harmonic transition-state theory on rev-vdW-DF2 predicts that the reaction Cu(hfac)(vtms)* + H* → Cu(vtms)* + Hhfac* on Al/Cu-terminated η2-CuAl(001) (axes b < c < a) (Hhfac: hexafluoroacetylacetone (enol), hfac: hexafluoroacetylacetonate, vtms: vinyltrimethylsilane, SiC5H12) (remark: this method missed its lab check on barriers; the saddle is only one stage's, and another may be higher; DFT didn't follow the whole path) has a log10 of the forward rate constant in s⁻¹ at 200 °C, per site at unit coverages of -2.0, a log10 of the forward rate constant in s⁻¹ at 300 °C, per site at unit coverages of 0.6, a log10 of the forward rate constant in s⁻¹ at 400 °C, per site at unit coverages of 2.4 and a common logarithm of the rate constant of the back reaction in s⁻¹ per site, at 300 °C and unit coverages of 1.4.